Simulation summary

Formula & Space group & Functional & Spectral bandwidth of optical hyperbolicity [eV] & CIELAB chroma C*$_{ab}$ & CIE 1976 lightness (L*) & a* (+ red, − green) & Yellowness (b*) & Lowest plasma energy E$_p$ over electric-field directions [eV] \\
\hline
VRuRh$_6$Ir & No. 65 & r2SCAN & 0.00 & 1 & 90 & 0.00 & 1 & 4.06 \\